Crystal, Symmetry, Case, Theory, Remark, Highest Γ-point phonon frequency [cm⁻¹]
CsLi3S12Ta4, Im-3, -, DFT-PBEsol, without LO-TO splitting, 433
C15 Al2Sc, Fd-3m, -, DFT-PBEsol, without LO-TO splitting, 474
Mg2LaZnSb3, P63/mmc, -, PET-OMAD-S+D3(BJ) (machine-learned potential), without LO-TO splitting, 294
Au5S4Sb, P-1, -, PET-MAD-S 1.6 (machine-learned potential), without LO-TO splitting, 354
CdCoSe2, P-4m2, -, DFT (LDA), not the ground state; without LO-TO splitting, 215
C15 CaPt2, Fd-3m, in the CaRh2 lattice, DFT-PBEsol, without LO-TO splitting, 262
ordered Si0.5Ge0.375Sn0.125, Pmm2, "+4.5% biaxial strain parallel to (010), zero out-of-plane strain", GFN1-xTB (tight binding), without LO-TO splitting, 315
Ti2V2C3, C2/m, -, PET-MAD-S 1.6 (machine-learned potential), without LO-TO splitting, 686
Hf2Pt3Ni3, Pmmm, -, MACE-MPA-0 (machine-learned potential), without LO-TO splitting, 198
C2H6N10S2, P-1, at 4.5 GPa, PET-OMat-S+D3(BJ) (machine-learned potential), without LO-TO splitting, 3063
Au2CdGeSe2Te2, Fmm2, -, SevenNet-0 (machine-learned potential), without LO-TO splitting, 186
AlMoNiTa, F-43m, -, SevenNet-0 (machine-learned potential), without LO-TO splitting, 259